Computed values

| Compound | Space group | Case | Method | Result |
|---|---|---|---|---|
| BaSe2 | C2/c | temperature: 600, bands: hse06, carriers: electrons, doping: 19 | strained cells' levels (r2SCAN, without spin-orbit coupling) | conduction-band deformation potential 1.6 eV |
| CeTh4O10 | I4/mmm | - | DFT-HSE06 | computed VBM–CBM gap 3.5 eV |
| BeCo2O4 | P6_3mc | - | DFT-r2SCAN | shear modulus of elasticity 148 GPa; Young modulus 371 GPa |
| TlInF6 | Pmn2_1 | - | DFT-r2SCAN | shear modulus of elasticity 40 GPa; Young modulus 102 GPa |
| ZnV4Se8 | F-43m | - | DFT-r2SCAN | crystal density 5.54 g/cm^3; decomposition energy ΔEd (compound minus competing phases) -16 meV atom⁻¹; atomisation energy per atom 4.04 eV/atom |
| Hf2ZrTcO | P4/mmm | - | DFT-PBEsol | bulk modulus B 189 GPa |
| NaHf4Al4C7 | P-3m1 | - | DFT-r2SCAN | net magnetization 0.0 μB per atom |
| TmBiO3 | R-3 | - | the free ion's multiplets | free-ion μ_eff of the f ion at 300 K 7.6 μB |
| rhombohedral BiFeO3 | R3c | - | PBEsol+U | hydrostatic piezoelectric coefficient dh 22.5 pC/N; lowest eigenvalue of the piezoelectric strain tensor d_3jk (field along polar axis 3) 3.3 pC/N; largest shear piezoelectric strain constant 91.0 pC/N; maximum thickness-shear electromechanical coupling coefficient k² 31.6 % |
| WO3 | P6cc | - | DFT-HSE06 | net magnetization 0.0 μB per atom |
| ZnGaO(BO3) | Pnma | (110) surface | DFT-r2SCAN | surface energy γ 0.9 J/m² |
| Lu3TaO7 | C2221 | - | Boltzmann equation in r2SCAN | relative coherence contribution to the lattice thermal conductivity at 300 K (BTE, r2SCAN) 29.54 %; maximum-to-minimum directional phonon thermal conductivity ratio at 300 K from the r²SCAN functional 1.5; r2SCAN phonon thermal conductivity κph in the direction of poorest heat conduction at 300 K 1.81 W/(m K); mean relative phonon linewidth at 300 K (r2SCAN) 4.3 %; average lattice thermal conductivity at 300 K from the Boltzmann transport equation with r2SCAN 2.15 W/(m K) |
| Dy6MgSc2HfSe11S3 | P2/m | - | r2SCAN+rVV10, from the Fermi surface | mean plasma frequency 1.69 eV |
| Sr8Ni7H24 | P-3m1 | - | DFT-r2SCAN | cell volume per atom 10 A^3/atom |
| MgCdSb2 | P2_1/c | temperature: 600, bands: hse06, carriers: electrons, doping: 19 | AMSET without the carriers' screening of phonons (r2SCAN's bands fitted to HSE06's, with spin-orbit coupling) | n-type Seebeck coefficient S (10¹⁹ cm⁻³, 600 K, AMSET) -364 μV/K; maximum n-type power factor at 600 K (AMSET) 50.4 μW/(cm K²); peak n-type thermoelectric power factor S²σ at 600 K along the most favorable axis, from AMSET 62.9 μW/(cm K²); AMSET peak σS² along the most favourable axis divided by σS² along the least favourable axis at equal n-type doping and 600 K 1.8; peak n-type ZT at 600 K with an assumed lattice thermal conductivity 1.48 |
| CrTi2V2O8 | P1 | - | r2SCAN+U | cell volume per atom 10 A^3/atom |
| NbGaSi | Fdd2 | - | r2SCAN+D4 | cell volume per atom 15 A^3/atom |
| Mo2O4(P2O7) | Pc | - | r2SCAN+U | bulk modulus B 58 GPa |
| CaPt2Be2 | I4/mmm | spin-orbit: if heavy | Eliashberg theory (on r2SCAN's linear response, with PBEsol's spin-orbit correction) | Tc (isotropic Migdal–Eliashberg) 0.0 K; anisotropic Migdal–Eliashberg critical temperature Tc (r²SCAN, SOC-corrected where applicable) 0.0 K; electron-phonon coupling parameter λel-ph 0.14; logarithmic average phonon frequency ω_log in r2SCAN, including any spin-orbit correction 17.8 meV; Sommerfeld constant from r2SCAN with any spin-orbit coupling correction included 2.24 mJ/(mol K²); product λ⟨ω²⟩ of EPC constant and mean square phonon frequency in r2SCAN, with any SOC correction 138 meV² |
| SnNbO4 | Cm | - | r2SCAN+rVV10 | crystal density 5.81 g/cm^3; decomposition energy ΔEd (compound minus competing phases) 108 meV atom⁻¹; atomisation energy per atom 5.96 eV/atom |
| Mg3HfNi8Ga4 | Pm-3m | - | DFT-r2SCAN | net magnetization 0.0 μB per atom |
| Sn7Sb2Te2(01-15) surface | R-3m | - | DFT-PBEsol | E_vac − EF 4.3 eV |
| (BF3)(SOF2)(CF4)2(111) surface | P1 | - | r2SCAN+D4 | surface energy γ 0.1 J/m² |
| Si2(CN2)N2 | Aea2 | - | r2SCAN, of the electrons alone, at long wavelengths | refractive index anisotropy (Δn) 0.402; RI 1.828 |
| Sc7ZrO4 | P1 | - | DFT-r2SCAN | phonon-limited resistivity at 300 K along the most conductive direction (r2SCAN) 52.67 uOhm cm; ρ_max/ρ_min over crystal directions in r2SCAN 2.23; ρph(77 K) from Ziman's formula with r2SCAN 7.49 uOhm cm; r2SCAN phonon-limited TCR at 300 K 0.405 % per K; r2SCAN Drude scattering time τ at 300 K 13.4 fs; r2SCAN plasma frequency 2.16 eV |
| AcAs | Fm-3m | - | DFT-r2SCAN | shear modulus of elasticity 41 GPa; Young modulus 101 GPa |
| Ca2AgO3 | P-1 | gap: HSE06, wavelength: 589, thickness: 30 | r2SCAN with independent particles and HSE06's gap | polarization anisotropy of the absorption onset 1.06 eV; absorption coefficient at 589 nm 53.99 per μm; photovoltaic efficiency limit for an absorber thickness of 30 nm 15.8 %; ε∞ (IPA) 5.78 |
| orthorhombic ZnSiN2 | Pna2_1 | - | DFT-r2SCAN | bulk modulus B 214 GPa |
| TlAgBi2SnS5 | R3m | - | r2SCAN+rVV10 | bulk modulus B 56 GPa |
| HgNbHS2 | P-6m2 | - | DFT-HSE06 | computed Eg^dir 0.53 eV |
| K2Te2 | Pbam | - | r2SCAN+rVV10 with independent particles and HSE06's gap | polarization anisotropy of the absorption onset 1.33 eV; ε∞ (IPA) 6.79; photovoltaic efficiency limit for an absorber thickness of 500 nm 14.9 %; absorption coefficient at 589 nm 12.14 per μm |
| ZnAlON | Pca2_1 | - | Boltzmann equation in the hybrid HSE06 | relative coherence contribution to the lattice thermal conductivity at 300 K (BTE, HSE06) 0.79 %; κL anisotropy (max/min) at 300 K from the HSE06 phonon BTE 1.31; smallest eigenvalue of κ_lat (HSE06, phonon BTE, T = 300 K) 24.59 W/(m K); phonon ⟨Γ/ω⟩ at 300 K (HSE06, BTE) 0.82 %; average κL at 300 K (HSE06, BTE) 28.57 W/(m K); κl,avg (HSE06, T = 300 K, grain size 20 nm) 5.2 W/(m K) |